First-principles data

reaction [Hf(OH)6]²⁻ + H2O2 ⇌ [Hf(O2)(OH)4(H2O)]²⁻ + H2O in aqueous solution, ligand, in any protonation state: peroxide by ωB97M-V/SMD//B3LYP-D4 with 12 explicit outer waters (remark: not checked against measurements, and ωB97M-V/SMD's mean absolute error on binding constants is 1.8 log units; a structure keeps a stray imaginary mode) -> base-10 logarithm of the equilibrium constant at 25 °C 4.5, standard-state reaction Gibbs free energy (25 °C) -25.6 kJ/mol
the aqueous equilibrium [Ge(OH)6]²⁻ + C2H2O4 ⇌ [Ge(C2O4)(OH)4]²⁻ + 2 H2O, ligand, in any protonation state: oxalate by ωB97M-V/SMD//B3LYP-D4 with 12 explicit outer waters (remark: not checked against measurements, and ωB97M-V/SMD's mean absolute error on binding constants is 1.8 log units) -> base-10 logarithm of the equilibrium constant at 25 °C 16.6, standard-state reaction Gibbs free energy (25 °C) -94.9 kJ/mol
reaction [HfCl2(OH)4]²⁻ + Cl⁻ + H⁺ ⇌ [HfCl3(OH)3]²⁻ + H2O in aqueous solution by ωB97M-V/SMD//B3LYP-D4 with no outer waters and a literature proton hydration energy (remark: not checked against measurements, and ωB97M-V/SMD's mean absolute error on binding constants is 8.1 log units) -> base-10 logarithm of the equilibrium constant at 25 °C 9.4, standard-state reaction Gibbs free energy (25 °C) -53.8 kJ/mol
reaction [NbO(OH)4(H2O)]⁻ + Cl⁻ + H⁺ ⇌ [NbOCl(OH)3(H2O)]⁻ + H2O in aqueous solution by ωB97M-V/C-PCM//B3LYP-D4 with no outer waters and a literature proton hydration energy (remark: not checked against measurements, and ωB97M-V/SMD's mean absolute error on binding constants is 8.1 log units) -> base-10 logarithm of the equilibrium constant at 25 °C 8.7
[TaO(OH)3(H2O)2](aq) + C2H2O4 ⇌ [Ta(C2O4)(OH)3(H2O)](aq) + 2 H2O, ligand, in any protonation state: oxalate by ωB97M-V/SMD//B3LYP-D4 with 12 explicit outer waters plus a DLPNO-CCSD(T) correction found without them (remark: not checked against measurements, and ωB97M-V/SMD's mean absolute error on binding constants is 1.8 log units) -> base-10 logarithm of the equilibrium constant at 25 °C 3.0
the aqueous equilibrium [WOF(OH)2(H2O)2] + HF ⇌ [WOF2(OH)(H2O)2] + H2O by r²SCAN-D4/SMD//B3LYP-D4 with no outer waters (remark: not checked against measurements, and ωB97M-V/SMD's mean absolute error on binding constants is 8.1 log units) -> base-10 logarithm of the equilibrium constant at 25 °C 5.7
H⁺-consuming complexation of aqueous [NbO(OH)3(H2O)2] by NO3⁻ yielding [NbO(NO3)(OH)2(H2O)2] and H2O, ligand, in any protonation state: nitrate by LC-ωPBE-D3(BJ)/SMD//B3LYP-D4 with no outer waters and a literature proton hydration energy (remark: not checked against measurements, and ωB97M-V/SMD's mean absolute error on binding constants is 8.1 log units) -> base-10 logarithm of the equilibrium constant at 25 °C 2.3
the aqueous equilibrium [TeO(OH)5]⁻ + H3PO4 ⇌ [Te(HPO4)(OH)5]⁻ + H2O, ligand, in any protonation state: phosphate by ωB97M-V/C-PCM//B3LYP-D4 with no outer waters (remark: not checked against measurements, and ωB97M-V/SMD's mean absolute error on binding constants is 8.1 log units) -> base-10 logarithm of the equilibrium constant at 25 °C 8.8
aqueous equilibrium [GeCl2(OH)2(H2O)] + Cl⁻ + H⁺ ⇌ [GeCl3(OH)] + 2 H2O by ωB97M-V/SMD//B3LYP-D4 with 12 explicit outer waters plus a DLPNO-CCSD(T) correction found without them (remark: not checked against measurements, and ωB97M-V/SMD's mean absolute error on binding constants is 1.8 log units; a structure keeps a stray imaginary mode) -> base-10 logarithm of the equilibrium constant at 25 °C -4.4
the aqueous equilibrium [TeCl(OH)3(H2O)2] + Cl⁻ + H⁺ ⇌ [TeCl2(OH)2(H2O)] + 2 H2O by DLPNO-CCSD(T)/CBS//B3LYP-D4 plus ωB97M-V/SMD solvation with no outer waters and a literature proton hydration energy (remark: not checked against measurements, and ωB97M-V/SMD's mean absolute error on binding constants is 8.1 log units) -> base-10 logarithm of the equilibrium constant at 25 °C 8.7
aqueous ligand substitution [Ge(OH)4] + C4H6O6 → [Ge(C4H4O6)(OH)2(H2O)] + H2O, ligand, in any protonation state: L-tartrate by DLPNO-CCSD(T)/CBS//B3LYP-D4 plus ωB97M-V/SMD solvation with no outer waters (remark: not checked against measurements, and ωB97M-V/SMD's mean absolute error on binding constants is 8.1 log units) -> base-10 logarithm of the equilibrium constant at 25 °C -1.1
aqueous ligand substitution [Ta(H3SiO4)(OH)4(H2O)] + H4SiO4 → [Ta(H3SiO4)2(OH)3(H2O)] + H2O, ligand, in any protonation state: silicate by r²SCAN-D4/SMD//B3LYP-D4 with 12 explicit outer waters (remark: not checked against measurements, and ωB97M-V/SMD's mean absolute error on binding constants is 1.8 log units) -> base-10 logarithm of the equilibrium constant at 25 °C -2.0